hexafluorobutadiene adsorbed on bare GaN(10-10), coverage 1.01 per nm², intact / r2SCAN+rVV10 / deformation energy of the substrate 2.35 eV / distortion energy of the adsorbate, E_dist,ads 6.92 eV / adsorbate-surface interaction energy E_int at the adsorbed geometry -12.83 eV / E_ads,nl (nonlocal dispersion part of the adsorption energy) -0.59 eV